Calculated properties

r²SCAN+rVV10 gives AuEuSb (space group P6₃/mmc) a reflectance (λ = 450 nm) of 49 %, a reflectance (λ = 550 nm) of 52 %, a reflectance (λ = 633 nm) of 50 % and a reflectance (λ = 650 nm) of 49 %.
r2SCAN gives Al₇Ni₂Y₃ (space group R3̄m) a reflectance (λ = 450 nm) of 54 %, a reflectance (λ = 550 nm) of 53 %, a reflectance (λ = 633 nm) of 52 % and a reflectance (λ = 650 nm) of 51 %.
r2SCAN gives SnPt₂BaSb (space group P2₁/m) a reflectance (λ = 450 nm) of 40 %, a reflectance (λ = 550 nm) of 51 %, a reflectance (λ = 633 nm) of 62 % and a reflectance (λ = 650 nm) of 62 %.
r2SCAN gives Pr4Pd10In21 (space group C2/m) a reflectance (λ = 450 nm) of 59 %, a reflectance (λ = 550 nm) of 60 %, a reflectance (λ = 633 nm) of 60 % and a reflectance (λ = 650 nm) of 60 %.